With RPBE//r²SCAN+rVV10, we obtain for the reaction Si-O-H* + GaMe3 → Si-O-GaMe2* + CH4 (next cycle's ligand exchange; following O-H* + SiCl4 → O-SiCl3* + HCl and then O-SiCl3* + H2O → O-SiCl2(OH)* + HCl and then O-SiCl2(OH)* + H2O → O-SiCl(OH)2* + HCl and then O-SiCl(OH)2* + H2O → O-Si(OH)3* + HCl; the grafted Si is bonded to one O of the surface) on α-cristobalite SiO2(101) at a hydroxyl coverage of 4.9 nm⁻² (one OH per silanol Si) (1.63 nm² cell) (remark: not checked against measurements) an adsorption energy before reaction (negative if bound) of 0.08 eV, a reaction energy (from the separated reactants to the separated products) of -0.81 eV, a reaction energy (from the separated reactants to the separated products, at the best site found) of -1.08 eV, a reaction energy (from the separated reactants to the adsorbed products, before desorption) of -0.72 eV and a desorption energy of the gaseous product of -0.08 eV.